DFT results

DFT-PBEsol gives CrSn3 in I4/mmm an atomic volume of 23 Å3/atom.
LDA+SOC gives Pt₂S₂SeTe in P2₁/m, monoclinic a density of states N(E) averaged over approximately EF ± 0.4 eV of 0.243 states/eV per atom.